compound	symmetry	case	method	remark	formation enthalpy [eV per atom]
intermetallic Fe3CoPt2	P2/m	-	DFT (r2SCAN)	doubtful: it includes the strain energy of another functional's geometry	-0.2
TaWS4 (tantalum tungsten sulfide)	R3m	2/2 SL	rVV10	-	-1.0